DFT results

We ran r²SCAN on a (210) slab of Co4NiGa5 (P4/m) and found that its specific surface energy is 1.63 J/m².